DFT results

According to GGA-PBE, a thin (0001)-oriented layer of Mn3Ir (thickness: approx. 8 Å) has a density of states within about 0.2 eV of the Fermi level of 1.238 states/eV per atom.
According to GGA-PBEsol, Cr2SbTe in No. 187 has a density of states within about 0.2 eV of the Fermi level of 0.578 states/eV per atom, a mean Fermi velocity of 4.162 10⁵ m/s, a spin polarisation near the Fermi level of 29.12 % and a largest spin moment on one atom of 2.909 μB.
At the GGA-PBE level, TaNbN2(11-20) surface in No. 187 (5.8 Å slab) shows a density of states within about 0.2 eV of the Fermi level of 0.522 states/eV per atom.
According to PBEsol+D3(BJ), AgAl(100) surface in No. 10 (13.5 Å slab) has a density of states within about 0.2 eV of the Fermi level of 0.342 states/eV per atom.